DFT results

Cd₄SeS₃ (P-43m) by WC (remark: doubtful: it includes the strain energy of another functional's geometry) → ΔH_mix relative to CdS (F-43m) and CdSe (F-43m) 4.408 meV/atom
Zn7S5Te2 (Cm), neutral S interstitial, 28-atom cell, from the pure elements by PBEsol (remark: doubtful: it relaxed to a cell whose proportions differ from the given one's by over 8%) → formation energy 1.68 eV
MgRuO₄ (magnesium ruthenium oxide), film with its surfaces parallel to the (001) planes, ~8 Å thick ({101} of the parent tetragonal lattice), outermost O replaced by S by HSE06 (remark: doubtful) → ionization energy 6.77 eV
YMn₂B₂ (yttrium manganese boride) (I4/mmm) by r2SCAN → density of states N(E) averaged over approximately EF ± 0.2 eV 0.534 states/eV per atom, electron spin polarization in an energy window around EF 11.13 %, highest spin moment of any atom 1.999 μB
Pb₂SeTe(110) (P2/m), t_film = 3.8 Å by EV93 → EA 3.19 eV
PtRu₃GeSi₃(110) (P4mm), t_film = 4.2 Å by r²SCAN+SOC → workfunction 4.91 eV
Ba₂ZnO₃ (barium zinc oxide) (C2/c) by PBE0-1/3 → calculated widest band gap in the vicinity of the Fermi level 5.984 eV, calculated energy gap between occupied and unoccupied states 5.984 eV
YGa3Al2N6 (P2) by PBEsol (remark: doubtful: it relaxed to a cell whose proportions differ from the given one's by over 8%) → V/N 12.0 A^3/atom